{"formula": "m-zirconia", "case": "V_O–N_O, charge 0, spin 1/2, on the O site with 4 Zr at a mean 2.21 Å and the O site with 3 Zr at a mean 2.09 Å, about C1 symmetry, nucleus: Zr with 7 O at 2.06 to 2.28 Å, 3.39 Å from the atom with the most spin", "xc": "r²SCAN on HSE06 geometries", "remark": "hardly checked against measurements for such a metal; much of the isotropic part may be the PAW potential's error; the isotropic part is numerically unsure by about 3 MHz; the orbital term is left out, and may be large; the isotropic part lacks core polarization; in a test radical the isotropic part was over 25% off the all-electron value", "isotropic hyperfine parameter a for zirconium-91 [MHz]": -8.00}
{"formula": "HZO", "sg": "Pc, no. 7", "case": "V_Zr–V_O, polar orthorhombic phase, Hf and Zr in alternate (001) planes, charge -1, spin 1/2, on the O site with 1 Hf and 2 Zr at a mean 2.11 Å, about C1 symmetry, nucleus: Zr with 7 O at 2.07 to 2.27 Å, 3.79 Å from the atom with the most spin", "xc": "r²SCAN on HSE06 geometries", "remark": "this charge is never the stable one; the isotropic part is numerically unsure by about 3 MHz; the isotropic part lacks core polarization; in a test radical the isotropic part was over 25% off the all-electron value", "isotropic hyperfine parameter a for zirconium-91 [MHz]": 3.91}